According to ωB97M-V//r²SCAN+rVV10, the reaction O-H* + Ru(tmm)(CO)3 → O-Ru(CO)3(tmm·H)* (Ru(tmm)(CO)3 = tricarbonyl(trimethylenemethane)ruthenium) at a full inhibitor layer of butyltrihydroxysilane (bound by Si(nBu)(OH)3 + H* → SiC4H11O2* + H2O; 2.8 per nm²) on amorphous SiO₂ with 4.1 OH per 100 Å² of surface (cell footprint 1.45 nm²) (remark: not checked against measurements; from a constrained structure, not a true saddle; one patch of a glass that a learned potential made; the slab has a lower form; the true top may be higher) has an ETS − E(separated reactants) of -0.11 eV, a transition-state energy relative to the adsorbed state of 0.65 eV and an ETS(inhibited) − ETS(uninhibited), each at its best site of -0.24 eV.
According to r²SCAN+rVV10, the reaction MoCl5 → MoCl4* + Cl* at a full inhibitor layer of trichloro(propyl)silane (bound by Si(nPr)Cl3 → SiC3H7* + 3 Cl*; 2.0 per nm²), less one molecule per cell, on clean molybdenum (110) surface (cell footprint 1.54 nm²) (remark: not checked against measurements; an unconfirmed saddle; the inhibitors move aside, over an unknown barrier; the reference layer relaxed to a lower form) has an ETS − E(separated reactants) of -5.11 eV and a transition-state energy relative to the adsorbed state of 0.38 eV.
According to r²SCAN on r²SCAN+rVV10 geometries, the reaction Si-O + HBr → Si-Br + H-O of one molecule with one Si-O bond in Si₂N₂O (amorphous) (lowest-lying among such bonds considered) (remark: barely checked against measurements; a learned potential made the glass; probably about 0.2 eV too low, to judge by coupled cluster on molecules; the attacked bond doesn't fully break) has a TS energy (relative to the isolated molecule and bare glass) of 0.91 eV.
According to PBE0-D3(BJ) on r²SCAN+rVV10 geometries, the reaction Si-O + H2O → Si-OH + H-O of one molecule with one Si-O bond in P2O5-SiO2 glass with an atomic ratio Si:P of 8:1 (model composition Si₃₂P₄O₇₄) (representative scissile bond of 1.62 Å, attacked Si center 4-fold coordinated by O, departing O 2-fold by Si with a bond angle of 137°) (remark: barely checked against measurements; the glass is a bond-switching model; probably about 0.2 eV too low, to judge by coupled cluster on molecules; includes a lasting rearrangement of the glass) has a TS energy (relative to the isolated molecule and bare glass) of 1.51 eV.
According to optB88-vdW//r²SCAN+rVV10, the reaction aniline → NHPh* + H* (by N-H scission) on hydroxylated (0001) surface of wurtzite ZnO with 5.6 bridging OH groups per nm² (cell footprint 1.08 nm²) (remark: r2SCAN+rVV10 missed its lab check on barriers; the polar slab has an unscreened field) has an ETS − E(separated reactants) of -1.17 eV.
According to rev-vdW-DF2//r²SCAN+rVV10, the reaction O-H* + Hf(MeCp)2Me2 → O-Hf(MeCp)2Me* + CH4 (Hf(MeCp)2Me2 = dimethylbis(methylcyclopentadienyl)hafnium) at a full inhibitor layer of butanethiol (bound by BuSH + OH* → C4H9S* + H2O; 3.3 per nm²), less one molecule per cell, on amorphous HfO2 with 6.7 OH per nm² (1.19 nm² cell) (remark: not checked against measurements; one patch of a glass that a learned potential made) has an ETS − E(separated reactants) of -0.33 eV, a transition-state energy relative to the adsorbed state of 0.50 eV, an ETS(inhibited) − ETS(uninhibited), each at its best site of -0.04 eV, a ΔE, separated reactants → adsorbed products of -2.42 eV and an overall reaction energy, separated reactants to separated products of -2.42 eV.
At the r²SCAN on r²SCAN+rVV10 geometries level, the reaction B-N + HF → B-F + H-N of one molecule with one B-N bond in SiBCN (amorphous, 8 at% H, model formula Si₂₈B₂₄N₅₄C₈H₁₀) (3-bond average, typical sites) (remark: barely checked against measurements; the glass is a bond-switching model; this glass's gap and easiest reactions may be those of defects; probably about 0.2 eV too low, to judge by coupled cluster on molecules; many such bonds gave no path; at some sites the attacked bond doesn't fully break; at some sites a higher saddle may lie on the way) shows a TS energy (relative to the isolated molecule and bare glass) of 0.87 eV and an activation energy relative to the molecule's lowest-energy state next to the bond of 0.65 eV.
According to r²SCAN+rVV10, the reaction Hf(NMe2)4 → Hf(NMe2)3* + NMe2* (Hf(NMe2)4 = tetrakis(dimethylamido)hafnium) at a full inhibitor layer of butanal (bound by butanal → C4H7O* + ½ H2; 4.0 per nm²), less one molecule per cell, on bare W(110) (1.48 nm² cell) (remark: not checked against measurements) has an ETS − E(separated reactants) of -0.85 eV, a transition-state energy relative to the adsorbed state of 0.33 eV, an ETS(inhibited) − ETS(uninhibited), each at its best site of 2.73 eV and a ΔE, separated reactants → adsorbed products of -1.19 eV.
According to r²SCAN+rVV10, the reaction [C5H14NSi]* + Ru(EtCp)(dmpd) → dmpd* + [C5H14NSi]Ru(EtCp)* (Ru(EtCp)(dmpd) = (2,4-dimethylpentadienyl)(ethylcyclopentadienyl)ruthenium) at a full inhibitor layer of (dimethylamino)trimethylsilane (bound by SiMe3(NMe2) → SiC5H14N* + ½ H2; 1.9 per nm²) on clean ruthenium (0001) surface (cell footprint 1.57 nm²) (remark: not checked against measurements; from a constrained structure, not a true saddle) has an ETS − E(separated reactants) of 4.00 eV and a transition-state energy relative to the adsorbed state of 4.70 eV.
According to rev-vdW-DF2//r²SCAN+rVV10, the reaction N-H* + HfCl4 → N-HfCl3* + HCl at a full inhibitor layer of HCOOH (bound by HCOOH + NH2* → CHO2* + NH3; 4.3 per nm²), less one molecule per cell, on amorphous Si₃N₄ film surface with NH₂ and NH site densities of 4.3 and 4.3 nm⁻², respectively (cell footprint 1.16 nm²) (remark: not checked against measurements; its edge-sharing tetrahedra may be unusually reactive; one patch of a glass that a learned potential made; the slab has a lower form) has an ETS − E(separated reactants) of 0.19 eV, a transition-state energy relative to the adsorbed state of 1.47 eV, an ETS(inhibited) − ETS(uninhibited), each at its best site of 1.26 eV, a ΔE, separated reactants → adsorbed products of 0.01 eV and an overall reaction energy, separated reactants to separated products of 0.46 eV.
At the r²SCAN+rVV10 level, the reaction Ru(dmbd)(CO)3 → Ru(CO)3* + dmbd* (Ru(dmbd)(CO)3 = tricarbonyl(2,3-dimethylbutadiene)ruthenium) at a full inhibitor layer of butanal (bound by butanal → C4H7O* + ½ H2; 5.6 per nm²) on clean TiN (100) facet (cell footprint 1.78 nm²) (remark: not checked against measurements; from a constrained structure, not a true saddle; the inhibitors move aside, over an unknown barrier) shows an ETS − E(separated reactants) of 4.92 eV, a transition-state energy relative to the adsorbed state of 5.53 eV and an ETS(inhibited) − ETS(uninhibited), each at its best site of 5.98 eV.
According to r²SCAN on r²SCAN+rVV10 geometries, the reaction Si-CH3 + NH3 → Si-NH2 + CH4 of one molecule with one Si-CH3 bond in organosilicate glass (SiCOH) with one methyl group to three Si (modelled as Si30C10O55H30) (at one 1.83 Å bond picked as typical, with the attacked Si bonded to 3 O and 1 C, and the leaving C to 3 H and 1 Si at angles of 108°, 112° and 113° to the bond) (remark: barely checked against measurements; the glass is a bond-switching model; probably about 0.2 eV too low, to judge by coupled cluster on molecules) has a TS energy (relative to the isolated molecule and bare glass) of 2.24 eV and an activation energy relative to the molecule's lowest-energy state next to the bond of 2.32 eV.